Computed values

missing O atom with 2 F atoms added, near the boundary of amorphous SiO₂ on amorphous InGaZnO₄, at a depth of 1.2 Å in amorphous InGaZnO₄ from interface 2 by r²SCAN (remark: one site in one model; includes a wider rearrangement of the stack; a lower structure may be missing; not checked against measurements) => E_bind(2 F) referenced to free atoms, positive for binding, at EF = EV of a-InGaZnO₄ 6.87 eV, Eb relative to 2 free F atoms (positive if bound), EF at midgap of a-InGaZnO₄ 8.38 eV
missing O atom with 2 F atoms added, near the boundary of amorphous Al₂O₃ on amorphous InGaZnO₄, at a depth of 0.6 Å in amorphous Al₂O₃ from interface 1 by HISS (remark: one site in one model; includes a wider rearrangement of the stack; not checked against measurements) => −ΔE for the capture of 2 free F atoms, with q = 0 before and after capture 12.53 eV